Simulation summary

CaRh3InGe (P-6m2) / AM05 / volume: 18.3 A^3/atom